Compound	Symmetry	Case	Theory	Computed bandgap energy [eV]	lab value
RbGaOSe	Pmm2	-	PW91	0.00	-
wurtzite InN	-	at 3 GPa	HSE03	0.49	InN (wurtzite, P63mc) at ambient pressure: band gap = 0.67 eV (300 K)
PbCdS2	P3m1	on the lattice of PbZnS2	DFT (PBE)	0.45	-
Sr2ZrHfO6	Amm2	at 4 GPa	DFT (PBE)	3.59	-
SrCaZr2O6	Imm2	-	r²SCAN+rVV10	4.24	-
ordered W0.75Mo0.25O3	Amm2	-1% uniaxial strain along [100]	HSE06@PBE	1.99	-
Zr10AlGaSi6	P-31m	-	LAK	0.00	-
SiHfO4	P4/nbm	-	TPSS	4.21	SiHfO4 (amorphous): band gap = 6.0 eV
marcasite-type FeSe2	Pnnm	-	HSE03	1.43	band gap = 0.9 eV
TiWO5	Pm	on the lattice of HfWO5	HSEsol	1.83	-
Zr3Ge3N8	R3	-	GLLB-SC	3.75	-
AuAlAsBr	R3m	-	HSE06 hybrid DFT	1.77	-
zinc-blende ZnTe	-	-	GW (G0W0@PBE)	2.05	band gap = 2.25 eV (sphalerite, at Γ)
BaSrZr2O6	P4/mmm	+3.6% biaxial strain in the (001) plane	B3LYP	4.86	-
In4Te2SeS	P3m1	-	HSE06@PBE	0.47	-
PbSiN2	P3m1	+0.5% biaxial strain in the (0001) plane	HSE06@PBE	1.43	-